Crystal & Symmetry & Case & Method & Remark & Result \\
\hline
LiPrO2 & P21/c & interstitial Li & DD-RSH-CAM & further charges may be stable; 4f levels left out & transition level above valence band (+1/0) 5.39 eV; transition level below conduction band (+1/0) 0.85 eV \\
InGaZnO$_4$ & P2/m & Al–Sn complex ($\mathrm{Al_{Zn}}$–$\mathrm{Sn_{Ga}}$), an ordered alloy & hybrid DFT (HSE06) & shallow levels aren't counted & only stable charge 2 e \\
LaI2Br & Cmcm & - & r²SCAN+rVV10 & - & layer thickness between outermost nuclei 4.19 Å; layer spacing in the crystal 6.85 Å; shortest contact between layers 4.01 Å \\
Y2MnO4(AsO4) & I-4m2 & (100) surface, ending in 2 O over Y2MnO4As, from the bulk band edges & hybrid DFT (HSE06) & - & electron affinity 4.78 eV \\
GdMn$_4$Al$_8$(110) surface & I4/mmm & GdMn$_2$ termination above 2 Al & DFT (r2SCAN) & - & work function 3.40 eV \\
Bi5Fe2O12 & C2/m & (11-1) surface, ending in Bi over 3 O & DFT (r2SCAN) & - & tensile surface stress averaged over directions 2.3 N/m \\
La3AgSnS7 & P63 & (10-10) surface, ending in S over S and La & DFT (r2SCAN) & - & surface energy 0.60 J/m2 \\
2H-Ge & - & Si on a lattice site ($\mathrm{Si_{Ge}}$), in the growth that favours it most & r²SCAN with HSE06 band edges & - & formation energy with Fermi level at valence band top (charge 0) 0.05 eV \\
Ca$_4$Al$_2$Si$_2$O$_{11}$ & C2 & neutral Ca monovacancy ($\mathrm{V_{Ca}}$), site 2a at 0 0 0, Ca-rich & DFT (r2SCAN) & - & unrelaxed formation energy 9.47 eV; change of net moment 2 μB \\
Mn$_3$FeSi$_4$(10$\bar{1}$1) surface & R3 & Mn termination above Si & DFT (r2SCAN) & - & work function 4.39 eV \\
Gd$_3$CoNi(20$\bar{1}$) surface & C2/m & Gd termination above Gd and Co & DFT (r2SCAN) & - & outer atoms move out from slab middle (Gd) -0.09 Å \\
Zr$_5$Ge$_4$(100) surface & P4$_1$2$_1$2 & Ge termination above half a layer of Zr and Ge & DFT (r2SCAN) & - & outer atoms move out from slab middle (Ge) 0.03 Å \\